We ran DFT-PBE on the (100) facet of tetragonal In3 P2 Sb1 (I4̄m2) (10.8 Å thick layer) and found that its ionization energy is 4.56 eV.

When tetragonal Th1 Y1 (P4/mmm) is calculated with DFT-r2SCAN, the density of states within about 0.4 eV of the Fermi energy is 1.318 states/eV per atom and the Young's modulus E in the Hill approximation is 74.21 GPa.